DFT results

[DFT (r2SCAN)] Ge4Si3C (R3m), (11-20) surface, 5.6 Å film: mean distance to the nearest neighbour = 2.213 Å, distance between the film's outermost nuclei = 4.811 Å, shortest distance between two atoms = 1.581 Å
[DFT (r2SCAN)] CaF2-type CoSi₂, (111) facet, 15.3 Å film: mean distance to the nearest neighbour = 2.288 Å, distance between the film's outermost nuclei = 13.59 Å, shortest distance between two atoms = 2.266 Å
[DFT-PBE] TaTiO₄ (I4̄m2), (100) facet, 5.9 Å film: mean distance to the nearest neighbour = 1.918 Å, distance between the film's outermost nuclei = 5.023 Å, shortest distance between two atoms = 1.817 Å
[DFT-PBE] lautite (CuAsS), (100) facet, 5.7 Å film: mean distance to the nearest neighbour = 2.243 Å, distance between the film's outermost nuclei = 3.944 Å, shortest distance between two atoms = 2.227 Å
[DFT-PBE] Ti, thin film exposing the (0001) face, about 14 Å thick, with Nb for the outermost Ti: mean distance to the nearest neighbour = 2.882 Å, height between the outermost atoms = 11.76 Å, distance from a replaced site to the nearest atom of the rest of the film = 2.910 Å
[DFT-PBEsol] Pt2GeSi (Pmma), (100) surface, 7.3 Å film: mean distance to the nearest neighbour = 2.461 Å, distance between the film's outermost nuclei = 5.168 Å, shortest distance between two atoms = 2.450 Å
[PBE+D3(BJ)] Sb2SSeTe (R3m), sheet, 1 layer: mean distance to the nearest neighbour = 2.821 Å, height between the outermost atoms = 7.063 Å, lattice constant a = 4.039 Å
[DFT-PBE] Ta4RuNi (I422), (100) surface, 9.4 Å film: mean distance to the nearest neighbour = 2.580 Å, distance between the film's outermost nuclei = 7.475 Å, shortest distance between two atoms = 2.509 Å
[DFT-PBEsol] CrB-type NbB (Cmcm), (001) surface, 9.5 Å film: mean distance to the nearest neighbour = 2.064 Å, distance between the film's outermost nuclei = 7.746 Å, shortest distance between two atoms = 1.769 Å
[DFT-PBEsol] CoMo (P4/mmm), (101) facet, 4.3 Å film: mean distance to the nearest neighbour = 2.434 Å, distance between the film's outermost nuclei = 1.971 Å, shortest distance between two atoms = 2.434 Å
[DFT-PBEsol] AlN, thin film exposing the (110) face, about 9 Å thick, with Ga for the outermost Al: mean distance to the nearest neighbour = 1.985 Å, height between the outermost atoms = 7.159 Å, distance from a replaced site to the nearest atom of the rest of the film = 2.023 Å
[DFT-PBE] GaAlN2 (P3m1), (11-20) surface, 4.8 Å film: mean distance to the nearest neighbour = 1.854 Å, distance between the film's outermost nuclei = 3.274 Å, shortest distance between two atoms = 1.808 Å
[rev-vdW-DF2] ZnPtO₂ (P4/nmm), atomically thin sheet, 2 layers: mean distance to the nearest neighbour = 2.059 Å, height between the outermost atoms = 9.949 Å, mean spacing of the layers = 6.218 Å
[DFT-PBEsol] MgSr₂B₂O₆ (C2/m), (100) facet, 3.9 Å film: mean distance to the nearest neighbour = 1.649 Å, distance between the film's outermost nuclei = 3.785 Å, shortest distance between two atoms = 1.366 Å
[DFT-PBE] tetragonal InTe (I4/mcm), (101) facet, 8.3 Å film: mean distance to the nearest neighbour = 2.899 Å, distance between the film's outermost nuclei = 6.531 Å, shortest distance between two atoms = 2.679 Å
[DFT-PBEsol] Fe (Fm3̄m), (110) facet, 12.0 Å film (remark: doubtful): mean distance to the nearest neighbour = 2.335 Å, distance between the film's outermost nuclei = 10.57 Å, shortest distance between two atoms = 2.279 Å
[DFT-PBEsol] α-cristobalite SiO2 (P43212), (001) surface, 7.0 Å film: mean distance to the nearest neighbour = 1.594 Å, distance between the film's outermost nuclei = 6.098 Å, shortest distance between two atoms = 1.529 Å
[DFT-PBEsol] Ru₂LaP₂ (I4/mmm), (101) facet, 11.3 Å film: mean distance to the nearest neighbour = 2.463 Å, distance between the film's outermost nuclei = 10.21 Å, shortest distance between two atoms = 2.239 Å
[DFT (LDA)] TaYC₂ (R3̄m), (112̄0) facet, 8.1 Å film: mean distance to the nearest neighbour = 2.190 Å, distance between the film's outermost nuclei = 6.734 Å, shortest distance between two atoms = 2.043 Å
[DFT-PBE] WZrGe₂Si₂ (Amm2), (010) facet, 7.1 Å film: mean distance to the nearest neighbour = 2.609 Å, distance between the film's outermost nuclei = 5.453 Å, shortest distance between two atoms = 2.518 Å
[DFT-PBE] NiFe (R3̄m), (112̄0) facet, 6.3 Å film: mean distance to the nearest neighbour = 2.435 Å, distance between the film's outermost nuclei = 4.950 Å, shortest distance between two atoms = 2.386 Å
[DFT-PBEsol] sinoite (Si₂N₂O), (110) facet, 4.7 Å film: mean distance to the nearest neighbour = 1.637 Å, distance between the film's outermost nuclei = 3.082 Å, shortest distance between two atoms = 1.608 Å
[DFT (r2SCAN)] InGa2Sb3 (I-4m2), (100) surface, 4.4 Å film: mean distance to the nearest neighbour = 2.648 Å, distance between the film's outermost nuclei = 3.634 Å, shortest distance between two atoms = 2.608 Å
[rVV10] BN (P6̄m2), atomically thin sheet, 2 layers: mean distance to the nearest neighbour = 1.456 Å, height between the outermost atoms = 3.346 Å, mean spacing of the layers = 3.345 Å
[DFT-PBE] delta-HfN, (110) facet, 9.6 Å film: mean distance to the nearest neighbour = 2.203 Å, distance between the film's outermost nuclei = 7.868 Å, shortest distance between two atoms = 2.146 Å
[DFT-PBE] L12 Pt3Mn (Pm-3m), (111) surface, 9.1 Å film: mean distance to the nearest neighbour = 2.735 Å, distance between the film's outermost nuclei = 6.846 Å, shortest distance between two atoms = 2.712 Å
[DFT-PBEsol] TiNi3Al2 (P-3m1), (11-20) surface, 6.1 Å film: mean distance to the nearest neighbour = 2.443 Å, distance between the film's outermost nuclei = 4.258 Å, shortest distance between two atoms = 2.395 Å
[DFT-PBE] L10 PdFe (P4/mmm), (110) facet, 9.6 Å film: mean distance to the nearest neighbour = 2.615 Å, distance between the film's outermost nuclei = 7.724 Å, shortest distance between two atoms = 2.568 Å
[DFT-PBEsol] MnAs (Pnma), (100) facet, 5.4 Å film: mean distance to the nearest neighbour = 2.417 Å, distance between the film's outermost nuclei = 5.068 Å, shortest distance between two atoms = 2.409 Å
[DFT-PBEsol] Sn₄Cu₃Au (P3̄m1), (101̄0) facet, 10.8 Å film: mean distance to the nearest neighbour = 2.578 Å, distance between the film's outermost nuclei = 9.334 Å, shortest distance between two atoms = 2.462 Å
[DFT-PBEsol] Cu₃Co (Cmcm), (001) facet, 3.5 Å film: mean distance to the nearest neighbour = 2.369 Å, distance between the film's outermost nuclei = 1.735 Å, shortest distance between two atoms = 2.170 Å
[DFT-PBE] ZrInCN, thin film exposing the (110) face, about 9 Å thick (on the ordered crystal's own axes), with Al for the outermost In: mean distance to the nearest neighbour = 2.149 Å, height between the outermost atoms = 7.006 Å, distance from a replaced site to the nearest atom of the rest of the film = 2.042 Å